P42/nmc tetragonal modification of Hf0.5Zr0.5O2, coherent with the (001) plane of the polar phase at -2% biaxial strain, in its own most stable orientation, one SQS supercell (Hf16Zr16O64) by r2SCAN+rVV10 => average Bader charge of Hf 2.74 e, average Bader charge of Zr 2.70 e, average Bader charge of O -1.36 e
quartz (O2Si) in P3_221, (V_O–S_O) defect complex, net magnetization 1 μB (q = -1), 0 μB (q = -2), metastable geometry for q = -2 by HSE06 (remark: the same atoms are lower as another defect; one charge would lose its carrier to a band; such values missed their lab check) => free-to-bound emission linewidth at 0 K (hole capture in charge state -2) 0.67 eV
amorphous InGaZnO4 cooled from the melt at 270 K/ps, In atom (bonded to 6 O at 2.08 to 2.37 Å), defect-free quenched configuration #5 by r2SCAN with semicore states (remark: such values missed their lab check, which had only other elements; a learned potential made the glass; the sign means little, as η is near 1) => C_Q (e²qQ/h) of ¹¹⁵In -143 MHz
Si–O bond scission in Si(OSiH3)2(CH3)–OSiH3 (low-k SiCOH cluster model) by HF together with H3O⁺ in water, extra explicit H2O: 3, etchant: 1 mol/L, preassociated, mechanism: associative, path: alternative to lowest found by LC-ωPBE-D3(BJ)/SMD//B3LYP-D4 (remark: this method missed its lab check) => Δ‡G at 25 °C (greatest increase from the reactants or any preceding local minimum) 89.2 kJ/mol
near-interfacial H_i defect in an a-HfO2/a-Al2O3 stack, 0.8 Å deep in the amorphous Al2O3 measured from interface #2, number of bonds: 1 to O for charge +1 e, 2 to Hf for charge -1 e by HISS (remark: one site in one model; shallow levels aren't counted; its depth differs with its charge) => stable charge state at the VBM of amorphous HfO2 1 e, q at EF = E_CBM of amorphous HfO2 -1 e
thermal ALD of CoAl on Al/Co-terminated CoAl(110) from Co(iPr-amd)2, then AlI3, then H2, doses: 10 Pa for 2 s then 100 Pa for 10 s then 100 Pa for 10 s, with 5 s purges, iPr-amd: N,N'-diisopropylacetamidinate by a mean-field microkinetic model on optB88-vdW//rev-vdW-DF2 (worse than guessing on published processes) (remark: this model missed its lab check; the precursor already loosens a ligand as it lands; the model has no sink for the precursor's carbon, so any that stays limits growth; no sign that the precursor is stable) => maximum ALD window temperature in a 50–400 °C scan 400 °C
clean molybdenum (110) surface, MoO2Cl2 adsorbed on a full inhibitor layer of N,N-dimethylaniline (bound by PhNMe2 → C8H10N* + ½ H2; 2.0 per nm²), less one molecule per cell,, surface cell area 1.54 nm², p = 10 Pa by transition-state theory on rev-vdW-DF2//r2SCAN+rVV10 (remark: not checked against measurements; with estimated vibrations) => log10 θeq of the intact molecule at 400 °C, neglecting reactions 0.0
(NH2 + H)/AlN(10-10) at full coverage (one NH2 atop each surface Al, one H atop each surface N), band of the bend of NH bonded to three Al (the 3rd highest in wavenumber of 4 such; one mode per cell) at the reacting site after the step N-H* + SiMe3(NMe2) → N-SiMe3* + HNMe2, simulation cell of 0.9 nm² by r2SCAN+rVV10 (remark: the product may have lower forms) => wave number (harmonic) 934 cm⁻¹, ω_harm (D in place of H) 734 cm⁻¹
gas-phase dissociative ionization e⁻ + RuMeCl → RuMe + Cl⁺ + 2 e⁻ by CCSD(T)//ωB97X-D3(BJ) (remark: not checked against measurements; a ground state's spin is unsure) => 0 K thermochemical threshold energy 16.65 eV
polar orthorhombic (Pca21) ZrO2 with Al on 3.12% of the cation sites, Gd on 3.12% of the cation sites and compensating vacancies on 1.56% of the O sites, stress-free, one quasi-random Zr30AlGdO63 cell, single domain, axis 1 the long one and 3 along the polarization as counted from fluorite by r2SCAN+rVV10 (remark: not checked against measurements) => elastic tensor component C11 331 GPa, elastic tensor component C22 374 GPa, elastic tensor component C33 371 GPa, elastic tensor component C23 125 GPa, elastic tensor component C13 102 GPa, elastic tensor component C12 133 GPa
clean alpha-Al2O3 (0001), ordered monolayer of the phosphonic acid C10H6F17O3P (R-PO(OH)2 → RPO3H* + H*, R = 1H,1H,2H,2H-perfluorodecyl, H* on a surface anion), Γ = 2.56 molecules nm⁻², 1/cell by rev-vdW-DF2 (remark: this kind of calculation missed its lab check; protons moved, so the layer isn't quite the equation's product; includes a rearrangement of the surface) => z_max(molecules) − z_max(uncoated surface), excluding H atoms 12.7 angstrom
gas-phase dissociation MoCl3(OtBu)⁻ → MoCl2(OtBu) + Cl⁻ by ωB97M-V//ωB97X-D3(BJ) (remark: not checked against measurements) => ΔE of dissociation at 0 K 2.14 eV
TaC in Fm-3m, (111) surface, 15.5 Å slab, with a stepped cut in a cell of 6.31 × 6.31 Å at 60° by r²SCAN => WF (the lower of its 2 distinct values) 2.24 eV, WF (the higher of its 2 distinct values) 5.02 eV
TaN–monoclinic HfO2–TaN junction with all three layers (001)-oriented, Hf atom (bonded to 4 O at 1.96 to 2.29 Å and 1 Ta at 3.16 Å; 3.0 Å into the monoclinic HfO2(001) from the electrode's outer plane) in a stack by LAK ΔSCF on r2SCAN geometries (remark: atoms' shifts narrowly missed their lab check; one small model of the interface; the stack has a lower, rebuilt form; a final state screened by an electron from the metal, up to 1 eV under the poorly screened one; the oxide's binding energies are probably too high) => ΔBE (Hf 4f, Fermi-referenced solid minus vacuum-referenced HfF4 gas) -8.50 eV
solid C15H30N3O6Sb (SMILES CCN(CC)C(=O)[O][Sb]([O]C(=O)N(CC)CC)[O]C(=O)N(CC)CC), crystal of discrete molecules packed in R-3, 2 f.u. in the primitive cell by PBE0-D4//rev-vdW-DF2 (remark: the same calculation in rev-vdW-DF2 missed its lab check on differences between like compounds) => sublimation energy at 0 K without ZPE 161.7 kJ/mol, sublimation enthalpy at 298 K from the static energy with a −2RT correction 156.7 kJ/mol, D4 dispersion correction to the static sublimation energy 158.9 kJ/mol
elementary step ScBr3* + AlI2* → AlBrI2* + ScBr2* on Al/Sc-terminated Al3Sc(111) by harmonic transition-state theory on RPBE//rev-vdW-DF2 (remark: the barrier may be too low, as DFT didn't follow the whole path) => log10 of the forward rate coefficient in s⁻¹ per surface site at 200 °C, for unit coverages of the reactants 5.7, log10 of the forward rate coefficient in s⁻¹ per surface site at 300 °C, for unit coverages of the reactants 6.9, log10 of the forward rate coefficient in s⁻¹ per surface site at 400 °C, for unit coverages of the reactants 7.7, base-10 logarithm of the per-site reverse rate constant in s⁻¹ at 300 °C and unit coverages 12.8
tetragonal P42/nmc ZrO2 with Gd substituting 6.25% of the cation sites and charge-compensating vacancies on 1.56% of the O sites, coherent with the (001) plane of the polar phase at +1% biaxial strain, in its own most stable orientation, one SQS supercell (Zr30Gd2O63) by r2SCAN+rVV10 => ECN(Gd) 7.6, mean bond length around Gd 2.357 angstrom, ECN(Zr) 6.2, mean bond length around Zr 2.146 angstrom, ECN(O) 3.2, mean bond length around O 2.156 angstrom
N on O's site in amorphous In-Ga oxide (In:Ga = 3:1), at an O site originally bonded to Ga at 1.89 Å, Ga at 1.98 Å, In at 2.15 Å, In at 2.45 Å by r²SCAN (remark: a learned potential made the glass; not checked against measurements, and a related check on crystals missed; a single hole may be bound too weakly; one site in one model) => effective U of the defect -0.39 eV
dissociative attachment process e + SnH2I2 → H + SnHI2⁻ in the gas phase by PBE0-D3(BJ)//ωB97X-D3(BJ) (remark: not checked against measurements) => 0 K thermochemical threshold energy -0.50 eV
non-crystalline In–Ga–Zn oxide with [In]:[Ga]:[Zn] = 4:2:3, In atom (bonded to 5 O; to 6 O without the defect; 2.56 Å from the defect) at an O vacancy (charge +2; the missing O was bonded to 2 In, 1 Ga and 1 Zn; nearest metals Zn at 1.8 Å, Ga at 2.5 Å, In at 2.6 Å, In at 2.7 Å and Zn at 3.5 Å) by r²SCAN (remark: not checked against measurements; a learned potential made the glass; the structure isn't a minimum in HSE06; without the cell's charged background, about 0.2 eV higher per unit of positive charge; with the core hole its sign may differ) => In 1s binding energy shift without final-state effects, relative to the In average in the defect-free film 0.17 eV, initial-state In 1s core-level binding energy shift relative to the same atom in the defect-free structure -0.19 eV
monoclinic O2Zr, (H_i–Al_Zr) defect complex, most stable configuration of each charge state by DD-r2SCAN (remark: not checked against measurements) => transition level (-2/0) above Ev 4.76 eV, pressure coefficient of the (0/-2) transition level relative to the valence band maximum 10 meV/GPa, pressure coefficient of the energy separation from the (0/-2) level up to the CBM -8 meV/GPa
shorted FeCAP made of (001)-oriented Pca21 Hf0.5Zr0.5O2 and W(110) electrodes, 8 cation planes thick, ordered alloy, bcc W strained to fit the film, abrupt single-domain model, polarization counted from cubic fluorite, with Ta in place of all the outermost cations and 1/2 O added for each outermost cation at its top interface, polarized toward the top interface, planes counted from the interface that the polarization points away from by r2SCAN+rVV10 (remark: not checked against measurements) => cation–anion polar displacement along the film normal in cation plane 8 0.42 angstrom
amorphous In-Ga oxide (In:Ga = 1:5), O atom (bonded to 3 Ga; 3.10 Å from the defect) at interstitial H (charge +1; as a hydroxyl; nearest metals Ga at 2.4 Å, Ga at 2.5 Å, In at 2.7 Å, Ga at 2.8 Å and Ga at 3.0 Å) by LAK on r2SCAN geometries (remark: such values missed their lab check; a learned potential made the glass) => ¹⁷O quadrupole coupling C_Q (eQV_zz/h) 5.60 MHz
elementary step SiClOH* + * → SiOH* + Cl* on Mo5Si3(110) with Si termination by harmonic transition-state theory on optB88-vdW//rev-vdW-DF2 (remark: the same calculation in rev-vdW-DF2 missed its lab check on barriers) => log10 kf(200 °C) in s⁻¹ 4.4, log10 kf(300 °C) in s⁻¹ 5.8, log10 kf(400 °C) in s⁻¹ 6.8, base-10 logarithm of the per-site reverse rate constant in s⁻¹ at 300 °C and unit coverages 3.6